First-principles data

When L12 MnNi3 (uniaxial strain ε = -2% along [001]) is calculated with DFT-r2SCAN, the electronic DOS in a window of about ±0.2 eV centered on the Fermi energy is 0.485 states/eV per atom, the average electron speed at the Fermi level is 4.664 10⁵ m/s, the spin polarisation of the electronic states near the Fermi level is -24.30 %, the maximum atom-resolved spin moment is 3.610 Bohr magnetons, the E(ε) − E(0) is 2.350 meV/atom and the σ (uniaxial, tension positive) is -3.220 GPa. Experiment gives unstrained MnNi3 (Cu3Au type, ordered, Pm-3m) an ordered moment of 3.18 μB (for Mn, 298 K, neutron diffraction).